{"formula": "bare Mo₂N(001) in its β phase", "case": "ordered monolayer of the phosphonic acid C4H11O3P (R-PO(OH)2 → RPO3H* + ½ H2, R = butyl), 3.69 molecules per square nanometre, with 2 in the computational cell", "xc": "r²SCAN+rVV10 on rev-vdW-DF2 geometries", "remark": "not checked against measurements; r2SCAN+rVV10's magnetism here may be an artefact", "substrate workfunction (WF) before SAM deposition [eV]": 3.80}
{"formula": "clean Ti(0001)", "case": "ordered monolayer of the phosphonic acid C4H11O3P (R-PO(OH)2 → RPO3H* + ½ H2, R = butyl), 3.85 molecules per square nanometre, with 2 in the computational cell", "xc": "optB88-vdW on rev-vdW-DF2 geometries", "remark": "not checked against measurements; r2SCAN+rVV10's magnetism here may be an artefact; noisy by about 0.05 eV", "substrate workfunction (WF) before SAM deposition [eV]": 4.58}